Calculated properties

Task: estimate the HSE06 result for the (11-1) surface plane of monoclinic Cu2LuO4 (C2/c) (terminated by O over O and 3 Cu, from the bulk band edges).
Answer: ionization potential 8.40 eV

Q: What does HSE06 give for the (101) surface of Dy2Be2GeO7 (P-421m) (ending in BeO (out of BeO2) over O (out of BeO2) and DyO, from the bulk band edges) (remark: 4f levels left out)?
A: The ionization potential is 8.25 eV.

Q: What does r2SCAN+U give for the (001) surface plane of triclinic NiO9Se3Sr2 (P-1) (terminated by O over Se, O, O and O, from the bulk band edges)?
A: The ionization potential is 7.10 eV.

Task: estimate the r²SCAN result for the (10-1) surface plane of monoclinic Al3LaO6 (C2/c) (terminated by Al over 2 O, from the bulk band edges).
Answer: ionization potential 7.02 eV

Q: What does r²SCAN give for the (101) surface plane of rutile-type magnesium hydride (terminated by H over Mg, from the bulk band edges)?
A: The ionization potential is 6.43 eV.

Task: estimate the r2SCAN+rVV10 result for the (131) surface plane of monoclinic CaSe6Sr5 (C2/m) (terminated by CaSe6Sr5 over CaSe6Sr5, from the bulk band edges).
Answer: ionization potential 4.80 eV

Q: What does HSE06 give for the (001) surface plane of tetragonal Nb2PdRuSn2 (I-42d) (terminated by half a layer of RuPd over Nb2Sn2, from the bulk band edges)?
A: The ionization potential is 4.68 eV.

Q: What does HSE06 give for the (001) surface plane of tetragonal AgCdCuS4Si (I-4) (terminated by Ag (out of AgCu) over 2 S, from the bulk band edges)?
A: The ionization potential is 5.48 eV.

Task: estimate the r²SCAN result for the (001) surface of BeZnGe2As4 (I-4) (ending in half a plane of ZnGe over 2 As, from the bulk band edges).
Answer: ionization potential 4.48 eV

Q: What does r²SCAN give for the (10-10) surface of AgZnScF6 (P-31c) (ending in half a plane of Ag2F4 over ZnSc, from the bulk band edges)?
A: The ionization potential is 6.67 eV.

Q: What does r²SCAN give for the (101) surface of Zn2OSe (I-42d) (ending in half a plane of Zn over Se, from the bulk band edges)?
A: The ionization potential is 6.01 eV.

Task: estimate the r²SCAN result for the (110) surface of DyPtSb (F-43m) (ending in DyPtSb over DyPtSb, from the bulk band edges) (remark: 4f levels left out).
Answer: ionization potential 3.76 eV

Q: What does r2SCAN+U give for the (11-22) surface of LaCoSeO6 (P312) (ending in O over 2 O, from the bulk band edges)?
A: The ionization potential is 6.41 eV.

Task: estimate the HSE06 result for the (111) surface plane of orthorhombic Ba4FeO8Ta (Cmmm) (terminated by O over 2 Ba, from the bulk band edges).
Answer: ionization potential 4.30 eV

Task: estimate the HSE06 result for the (001) surface of KVP2S7 (C2) (ending in half a plane of K over S, from the bulk band edges).
Answer: ionization potential 5.64 eV

Task: estimate the r²SCAN result for the (120) surface plane of orthorhombic lanthanum yttrium oxide (LaYO3) (Imma) (terminated by O over LaYO, from the bulk band edges).
Answer: ionization potential 4.86 eV

Q: What does HSE06 give for the (10-11) surface plane of rhombohedral Ca4NiO6 (R-3c) (terminated by O over 2 Ca, from the bulk band edges)?
A: The ionization potential is 4.87 eV.

Q: What does HSE06 give for the (001) surface plane of orthorhombic MgO5Zr2 (Cmcm) (terminated by MgO over O, from the bulk band edges)?
A: The ionization potential is 6.78 eV.

Q: What does HSE06 give for the (31-2) surface plane of monoclinic Ca4Se5Sr (C2/m) (terminated by Ca4Se5Sr over Ca4Se5Sr, from the bulk band edges)?
A: The ionization potential is 5.14 eV.

Q: What does r²SCAN give for the (111) surface of HfS2 (Fd-3m) (ending in half a plane of Hf over 4 S, from the bulk band edges)?
A: The ionization potential is 4.79 eV.

Task: estimate the r²SCAN result for the (001) surface plane of kotoite-type cadmium orthoborate (terminated by Cd over 2 O, from the bulk band edges).
Answer: ionization potential 5.24 eV

Task: estimate the HSE06 result for the (001) surface of SrVN2 (P21/c) (ending in Sr over N, from the bulk band edges).
Answer: ionization potential 2.83 eV

Q: What does HSE06 give for the (110) surface plane of monoclinic AlCuSeTe (Cc) (terminated by Te over Al, from the bulk band edges)?
A: The ionization potential is 5.74 eV.

Q: What does r2SCAN+rVV10 give for the (100) surface of RbNaS (P4/nmm) (ending in half a plane of RbNaS over RbNaS, from the bulk band edges)?
A: The ionization potential is 3.95 eV.